{"formula": "AgFeSb", "sg": "P4/nmm, No. 129", "xc": "DFT (LDA)", "density of states within about 0.2 eV of the Fermi energy [states/eV per atom]": 0.602, "near-E_F spin polarization [%]": -32.13, "max. atomic spin moment m_s [μB]": 2.400}
{"formula": "SbTe2Se3", "sg": "Pm", "xc": "r2SCAN-L", "atomic volume [Å^3/atom]": 29}
{"formula": "Zr2SnSSe5", "sg": "P3m1, No. 156", "xc": "DSH", "calculated smallest direct gap [eV]": 1.881}
{"formula": "Pb3S2Se", "sg": "Cmcm, No. 63", "xc": "r2SCAN0", "calculated smallest direct gap [eV]": 2.543}
{"formula": "ordered CuInSe0.5S0.5Te", "sg": "C2, No. 5", "xc": "DFT-PBEsol", "atomic volume [Å^3/atom]": 26}
{"formula": "CsPSSe2", "sg": "Immm, No. 71", "case": "uniaxial ε_[100] = +1.6%, ε_⊥ = 0", "xc": "DFT-HSE06", "average nearest-neighbour interatomic distance [Å]": 2.483, "shortest center-to-vertex distance in the S coordination polyhedron [Å]": 2.140, "maximum distance from S to its first-shell neighbors [Å]": 2.140}
{"formula": "SnSi5", "sg": "I-4m2, No. 119", "xc": "DFT-r2SCAN", "lowest ω_opt(Γ) (< 0 if imaginary) [cm⁻¹]": 92.63, "lattice thermal conductivity (κ_xx + κ_yy + κ_zz)/3 at 300 K [W/(m K)]": 49.29, "lattice thermal conductivity κ_⊥ (normal to c) at 300 K [W/(m K)]": 57.43, "average κ_L at 300 K (isotopically pure) [W/(m K)]": 53.94}
{"formula": "SrTa2O6", "sg": "P4/mmm", "xc": "WC", "remark": "doubtful: it includes the strain energy of another functional's geometry", "formation energy from the elements [eV atom⁻¹]": -3.1}